DFT results

trigonal Hf2Zr2C2SeS (space group P3m1), P3m1-type order, 5% pairs of dissimilar atoms; PET-OMat-S (machine-learned potential); total energy with respect to the P-6m2 configuration with 32% unlike-atom pairs 5.117 meV atom⁻¹